According to WC, Cs2CuNiCl6 in P-3m1 has a density of states N(E) averaged over approximately EF ± 0.2 eV of 0.545 states/eV per atom, a degree of spin polarisation around EF of -87.41 % and a maximum local spin moment of 1.491 μB.
According to r2SCAN+rVV10, Cr6InP in Pm-3 has a ΔHf of 0.21 eV/atom.
At the PBEsol level, PbCoF4 in C2/m shows a bulk elastic modulus of 44 GPa.
At the M06-SX level, MgHg3SeTe3 in P3m1 shows a computed bandgap of 0.31 eV.
At the AM05 level, BaLa2PdO5 in P4/mbm shows a computed bandgap of 2.43 eV.
According to rev-vdW-DF2, CdI2-type zirconium ditelluride (shear strain of +3.6% between the [11-20] and [1-100] directions) has a density of states N(E) averaged over approximately EF ± 0.2 eV of 0.338 states/eV per atom, an average Fermi velocity of 4.805 10⁵ m/s, a strain energy of 3.380 meV atom⁻¹ and a shear stress σs of 1.041 GPa.
According to PBEsol, Pd4Ni4Pt in I4/mmm has an average volume per atom of 12.9 Å^3/atom.
According to PET-OMAD-S (machine-learned potential), Ga5Al2P4Sb3 in R3m has an average volume per atom of 23.7 Å^3/atom.
According to HSE06+D3(BJ), NiO2 in P63mc has an average volume per atom of 9.7 Å^3/atom.
At the rev-vdW-DF2 level, Ga5Al3TeSe7 in P3m1 (-2.25% (0001) biaxial strain) shows an average volume per atom of 24.9 Å^3/atom.
At the r²SCAN level, CaScSb2 in I4/mmm shows a second-order elastic constant C33 of 65.44 GPa, a second-order elastic constant C44 of 23.02 GPa, an isotropic Poisson ratio (VRH) of 0.247, a longitudinal sound velocity vl (polycrystalline) of 3.716 km s⁻¹, a S-wave velocity of the polycrystalline material of 2.153 km s⁻¹ and a θD^el of 232.8 K.
At the PBEsol level, Mg2HgCdTe4 in P3m1 (at the lattice parameters of Mg2HgZnTe4) shows a median optical excitation energy of 4.216 eV.
At the HSE06 level, KFeO3 in Pm-3m (at the lattice parameters of KOsO3) shows a magnetization M of 0.96 Bohr magnetons per atom.
According to PBEsol, LiCrTe2 in P-3m1 (120° magnetic spiral) has a magnetization M of 0.00 Bohr magnetons per atom.
According to HSE06, CsAg2CdF5 in Immm has a computed smallest direct gap of 3.261 eV and a median optical excitation energy of 12.97 eV.
At the HSE06+D3 level, CaAu2GeS2Se2 in C2 (+1.2% (100) biaxial strain) shows a unit cell dimension a of 10.69 Å, a b-axis length of 7.169 Å, a c-axis lattice parameter of 6.521 Å, a theoretical density of 5.986 g/cm^3, a mean distance to the closest neighbouring atom of 2.378 Å and a shortest Au–neighbor distance in the first coordination shell of 2.320 Å.